DFT results

YSc2AuN (space group P4/mmm) by r2SCAN => average Bader volume per Y atom 14.8 Å3, average Bader volume per Sc atom 11.8 Å3, average Bader volume per Au atom 38.9 Å3, average Bader volume per N atom 14.5 Å3
La3MgCo (space group C2/m) by r2SCAN => average Bader volume per La atom 31.1 Å3, average Bader volume per Mg atom 34.8 Å3, average Bader volume per Co atom 24.1 Å3
BaTb2PdO5 (space group P4/mbm) by r2SCAN => average Bader volume per Ba atom 22.2 Å3, average Bader volume per Tb atom 13.2 Å3, average Bader volume per Pd atom 15.9 Å3, average Bader volume per O atom 12.3 Å3
C17H16OS (space group P-1) by r2SCAN+rVV10 => average Bader volume per C atom 10.2 Å3, average Bader volume per H atom 6.5 Å3, average Bader volume per O atom 17.9 Å3, average Bader volume per S atom 26.0 Å3
Ca2Pt2ZnIn3 (space group Cm) by r2SCAN => average Bader volume per Ca atom 14.1 Å3, average Bader volume per Pt atom 27.6 Å3, average Bader volume per Zn atom 18.2 Å3, average Bader volume per In atom 24.2 Å3
WMoCr (space group I4mm) by r2SCAN => average Bader volume per W atom 16.7 Å3, average Bader volume per Mo atom 15.3 Å3, average Bader volume per Cr atom 11.2 Å3
ordered Ti2Se2.5S0.5 (space group C2/m) by r2SCAN => average Bader volume per Ti atom 9.9 Å3, average Bader volume per Se atom 27.5 Å3, average Bader volume per S atom 20.4 Å3
KNa2NpO4 (space group Fmmm) by r2SCAN+U => average Bader volume per K atom 17.3 Å3, average Bader volume per Na atom 8.3 Å3, average Bader volume per Np atom 16.0 Å3, average Bader volume per O atom 16.1 Å3
MnZr3Se6 (space group R-3) by r2SCAN => average Bader volume per Mn atom 12.3 Å3, average Bader volume per Zr atom 13.8 Å3, average Bader volume per Se atom 30.0 Å3
CsNaThI6 (space group P-31c) by r2SCAN+rVV10 => average Bader volume per Cs atom 41.5 Å3, average Bader volume per Na atom 10.2 Å3, average Bader volume per Th atom 23.2 Å3, average Bader volume per I atom 58.1 Å3
LiGe2O2(AsO4) (space group C2/c) by r2SCAN => average Bader volume per Li atom 3.1 Å3, average Bader volume per Ge atom 7.6 Å3, average Bader volume per As atom 13.1 Å3, average Bader volume per O atom 14.2 Å3
PtInF6 (space group P-1) by r2SCAN => average Bader volume per Pt atom 14.6 Å3, average Bader volume per In atom 11.3 Å3, average Bader volume per F atom 14.2 Å3
RbLiTl2Se2 (space group Pmc2_1) by r2SCAN+rVV10 => average Bader volume per Rb atom 28.3 Å3, average Bader volume per Li atom 4.0 Å3, average Bader volume per Tl atom 32.2 Å3, average Bader volume per Se atom 41.2 Å3
Nb2S3 (space group C2/m) by r2SCAN => average Bader volume per Nb atom 13.1 Å3, average Bader volume per S atom 21.4 Å3
BaLa3Se4 (space group P6_3/mmc) by r2SCAN+rVV10 => average Bader volume per Ba atom 28.9 Å3, average Bader volume per La atom 23.6 Å3, average Bader volume per Se atom 34.5 Å3
Zr8C5 (space group R-3m) by r2SCAN => average Bader volume per Zr atom 16.6 Å3, average Bader volume per C atom 15.3 Å3
C10H8N4O14SYb2 (space group C2/c) by r2SCAN+rVV10 => average Bader volume per Yb atom 11.7 Å3, average Bader volume per C atom 7.5 Å3, average Bader volume per O atom 15.6 Å3, average Bader volume per N atom 13.8 Å3, average Bader volume per H atom 2.9 Å3, average Bader volume per S atom 3.5 Å3
U4Ru7As6 (space group Im-3m) by r2SCAN => average Bader volume per U atom 18.3 Å3, average Bader volume per Ru atom 16.3 Å3, average Bader volume per As atom 17.3 Å3
calcite lutetium borate by r2SCAN => average Bader volume per Lu atom 11.9 Å3, average Bader volume per B atom 1.5 Å3, average Bader volume per O atom 14.3 Å3
RuAgZn2 (space group P4/mmm) by r2SCAN => average Bader volume per Ru atom 17.4 Å3, average Bader volume per Ag atom 16.0 Å3, average Bader volume per Zn atom 11.6 Å3
Sr2Rh3Sb2 (space group C2/m) by r2SCAN => average Bader volume per Sr atom 19.9 Å3, average Bader volume per Rh atom 24.1 Å3, average Bader volume per Sb atom 26.3 Å3
C11H14N2O2 (space group C2/c) by r2SCAN+rVV10 => average Bader volume per C atom 8.1 Å3, average Bader volume per H atom 5.7 Å3, average Bader volume per O atom 17.0 Å3, average Bader volume per N atom 21.5 Å3
C16H28N6O18P4Zn2 (space group P-1) by r2SCAN+rVV10 => average Bader volume per N atom 11.6 Å3, average Bader volume per H atom 4.4 Å3, average Bader volume per Zn atom 10.0 Å3, average Bader volume per C atom 8.4 Å3, average Bader volume per P atom 3.5 Å3, average Bader volume per O atom 16.3 Å3
Rb3MnO4 (space group C2) by r2SCAN+U => average Bader volume per Rb atom 27.6 Å3, average Bader volume per Mn atom 8.0 Å3, average Bader volume per O atom 18.9 Å3
Sr2MnRh4Sb3 (space group P-4m2) by r2SCAN => average Bader volume per Sr atom 18.2 Å3, average Bader volume per Mn atom 14.3 Å3, average Bader volume per Rh atom 22.5 Å3, average Bader volume per Sb atom 23.8 Å3
YAuSnTe3 (space group P2_1/m) by r2SCAN+rVV10 => average Bader volume per Y atom 16.0 Å3, average Bader volume per Au atom 23.7 Å3, average Bader volume per Sn atom 25.3 Å3, average Bader volume per Te atom 37.4 Å3
CaMg2CuAu4 (space group R-3m) by r2SCAN => average Bader volume per Ca atom 13.8 Å3, average Bader volume per Mg atom 6.0 Å3, average Bader volume per Cu atom 12.2 Å3, average Bader volume per Au atom 28.4 Å3
Ag12TeO7 (space group R-3) by r2SCAN => average Bader volume per Ag atom 17.3 Å3, average Bader volume per Te atom 8.7 Å3, average Bader volume per O atom 11.2 Å3
Ba2Pt4Ga3Sb (space group P-4m2) by r2SCAN => average Bader volume per Ba atom 24.0 Å3, average Bader volume per Pt atom 25.5 Å3, average Bader volume per Ga atom 15.3 Å3, average Bader volume per Sb atom 21.8 Å3
CoIn6Bi2 (space group P-62m) by r2SCAN+rVV10 => average Bader volume per Co atom 15.9 Å3, average Bader volume per In atom 24.0 Å3, average Bader volume per Bi atom 32.8 Å3
Ba2Co(AsO4)2 (space group P-1) by r2SCAN+U => average Bader volume per Ba atom 25.1 Å3, average Bader volume per Co atom 9.6 Å3, average Bader volume per As atom 7.9 Å3, average Bader volume per O atom 16.8 Å3
ordered Ba1.5Sr1.5Ag2 (space group Amm2) by r2SCAN => average Bader volume per Ba atom 34.4 Å3, average Bader volume per Sr atom 33.1 Å3, average Bader volume per Ag atom 43.3 Å3